[harmonic transition-state theory on RPBE//rev-vdW-DF2] the reaction Ti(N(CH3)2)2Cl2* → Ti(CH3NCH2)(N(CH3)2)Cl2* + H* on Si-terminated C54-TiSi2(111) (remark: the barrier may be too low, as DFT didn't follow the whole path; the reactant is unbound in this method, so this means little): log10 k_fwd (s⁻¹) at 200 °C = 0.3, log10 k_fwd (s⁻¹) at 300 °C = 2.5, log10 k_fwd (s⁻¹) at 400 °C = 4.1
[r²SCAN] amorphous oxide of In and Zn in the atomic ratio 1:3, In atom (neighbours O at 2.15, 2.20, 2.23, 2.31, 2.31 and 2.42 Å; nearest metal Zn at 2.99 Å; 2.22 Å from the defect) at an O vacancy (charge +1; the missing O was bonded to 1 In and 3 Zn; nearest metals Zn at 1.9 Å, Zn at 2.0 Å, Zn at 2.1 Å, In at 2.2 Å and Zn at 3.1 Å) (remark: a learned potential made the glass; it may ionize in a larger cell; this form is never the stable one in HSE06): s-orbital spin population in the atom's PAW sphere = 0.010 electrons, α minus β p-electron population in the atom's PAW sphere = 0.010 electrons, on-site d spin population (PAW sphere) = 0.006 electrons
[r²SCAN] amorphous indium gallium zinc oxide with an atomic ratio of In:Ga:Zn = 2:1:1, O atom (bonded to 2 In and 1 Ga; 2.04 Å from the defect) at interstitial H (charge -1; as a hydroxyl; nearest metals Ga at 2.4 Å, In at 2.5 Å, In at 2.6 Å, Zn at 2.7 Å and In at 3.0 Å) (remark: not checked against measurements; a learned potential made the glass; it may ionize in a larger cell; metals trap two of the electrons, and in HSE06 such forms are almost never as stable as charge +1; without the cell's charged background, about 0.2 eV higher per unit of positive charge; with the core hole its sign may differ): initial-state ΔBE(O 1s) vs. the O mean in the defect-free film = -0.20 eV, initial-state O 1s core-level shift (CLS) from the same atom's binding energy in the pristine structure = -0.36 eV
[transition-state theory on rev-vdW-DF2//r²SCAN+rVV10] clean copper (111) surface, reaction [C5H7O2]* + Zr(NMe2)4 → NMe2* + [C5H7O2]Zr(NMe2)3* (Zr(NMe2)4 = tetrakis(dimethylamido)zirconium) at a full inhibitor layer of acetylacetone (enol) (bound by Hacac → C5H7O2* + ½ H2; 2.7 per nm²), 1.48 nm² slab cell, gas phase at 10 Pa (remark: not checked against measurements; a product has no bond to the surface, and might desorb; from a constrained structure, not a true saddle; the product can fall back, so it assumes a further step that takes 1 s; with estimated vibrations): log10 of the net turnover frequency in s⁻¹ at 150 °C, neglecting competing reactions = -5.1, log10 of the net turnover frequency in s⁻¹ at 250 °C, neglecting competing reactions = -5.3, log10 of the net turnover frequency in s⁻¹ at 350 °C, neglecting competing reactions = -5.5
[r²SCAN] a Si dangling bond (backed by three C) near the interface of SiO2 on the polar faces of 4H-SiC, 0.8 Å into the 4H-SiC from interface 1, the Si face, (0001), of 4H-SiC against SiO2, total charge 0, reaction: Si-H + HF → Si-F + H2 (remark: one path at one site in one model; not checked against measurements): initial-state energy relative to the isolated neutral passivated site and gas-phase HF = -0.40 eV, ΔETS relative to a lone neutral passivated DB and HF gas = 0.96 eV, product-state energy referenced to the isolated neutral passivated defect and gaseous HF = -1.02 eV, ΔE(∞), reactants and products each at infinite separation = -1.09 eV
[transition-state theory on r²SCAN+rVV10] clean tungsten (110) surface, reaction HfCp(NMe2)3 → C11H22HfN3* + H* (by C-H scission; HfCp(NMe2)3 = (cyclopentadienyl)tris(dimethylamido)hafnium) at a full inhibitor layer of hexafluoroacetylacetone (enol) (bound by Hhfac → C5HO2F6* + ½ H2; 2.0 per nm²), 1.48 nm² slab cell, gas phase at 10 Pa (remark: not checked against measurements; a product has no bond to the surface, and might desorb; with estimated vibrations): log10 kr (reverse reaction, kr in s⁻¹) at 250 °C = 3.4
[ωB97M-V/SMD//B3LYP-D4] the aqueous cleavage of the Ga-O bond of [Ga(OH)3-OSi(OH)3]⁻ (a cluster model of a silicate of Ga) by HCl, 3 further explicit waters, etchant at 1 mol/L, its parts already together, a path on which the metal first binds the new group (remark: this method missed its lab check; includes the metal's uptake of water; the metal may hold too few waters; forms with a further bridge, which can be much lower, were left out): Gibbs free energy of the reactant complex relative to the separated reactants at 25 °C = -35.7 kJ mol⁻¹, G(intermediate) − G(separated reactants) at 25 °C (bond intact, new non-aqua ligand on the metal) = -47.9 kJ mol⁻¹, ΔG(TS2, Ga–O cleavage + H transfer) vs. separated reactants at 25 °C = -4.1 kJ mol⁻¹, free energy of the product complex with respect to the isolated reactants at 25 °C = -35.0 kJ mol⁻¹
[ωB97M-V//r²SCAN+rVV10] amorphous Al2O3 with 7.2 OH per nm², inhibitor layer of (tert-butyl)(dimethylamino)dimethylsilane (bound by SiMe2(tBu)(NMe2) + H* → SiC6H15* + C2H7N), 1.11 nm² cell (remark: r2SCAN+rVV10 missed its lab check on layers' densities and losses; one patch of a glass that a learned potential made; the slab has a lower form; this layer may not form): reaction energy per additional molecule on increasing the coverage from 0 to 0.9 nm⁻² = -1.33 eV, reaction energy per additional molecule on increasing the coverage from 0.9 to 1.8 nm⁻² = -1.28 eV, reaction energy per additional molecule on increasing the coverage from 1.8 to 2.7 nm⁻² = -0.23 eV